Computed values

Crystal	Space group	Functional	Remark	Heat of formation [eV per atom]
W4Se5STe2	P1	DFT-LDA	doubtful: it includes the strain energy of another functional's geometry	-0.51
Y2PSb	P4/mmm	TM	-	-1.35
W2Cr3Mo	Amm2	r2SCAN meta-GGA	-	0.21
MgZrCu	P4/nmm	HSE06 hybrid DFT	doubtful: it includes the strain energy of another functional's geometry	-0.12
Al3P2As	C222	DFT-LDA	-	-0.55
W3Ru	Immm	HSE06 hybrid DFT	-	0.16
Pt3In	P63/mmc	DFT-LDA	doubtful: it includes the strain energy of another functional's geometry	-0.31
ScInAl2N4	P2/m	MS2	doubtful: it includes the strain energy of another functional's geometry	-1.05
LuSc5N6	P-3m1	GGA-PBEsol	-	-2.04
Ti6Ga2O	Fm-3m	HSE06 hybrid DFT	-	-0.92
Sn5GeSi2C2	Cm	PET-MAD-S 1.6 (machine-learned potential)	-	0.51
AlGeS2	R-3m	GGA-PBEsol	-	-0.60
Ti2NbAlC2	P6_3mc	HSE06 hybrid DFT	-	-0.88
TaWMo2N4	P-3m1	HSE06 hybrid DFT	doubtful: it includes the strain energy of another functional's geometry	-0.44
Ti2NiAg	P4mm	DFT-LDA	-	-0.20
ZrPt6Si4	P-6m2	MACE-MPA-0 (machine-learned potential)	-	-0.75
HfTi5Fe4Ni2	I4/mmm	PET-OMat-S (machine-learned potential)	-	-0.37
MnGa2S3O	P1	HSE06 hybrid DFT	-	-1.15
SnPb7Si4	P1	GGA-PBEsol	-	0.26
CaLiLuIn	F-43m	BEEF-vdW	-	-0.21
Hf2GaAl	Fm-3m	HSE06 hybrid DFT	-	-0.21
In2Sc3P3N2	C2/m	optB86b-vdW	doubtful: it includes the strain energy of another functional's geometry	-0.83
Cu9SnRh2	Immm	optB86b-vdW	doubtful: it includes the strain energy of another functional's geometry	0.03
RbLiCaSe2	I-4m2	r2SCAN meta-GGA	-	-1.63